| Formula | Space group | Method | Result |
|---|---|---|---|
| orthorhombic Ag3 Cs1 Nd2 Te5 | Cmcm, orthorhombic | r2SCAN+rVV10 | B_0 37 GPa |
| Ca2Mg3Ir2Ga | Cm | r2SCAN | stiffness matrix element C46 4.3 GPa |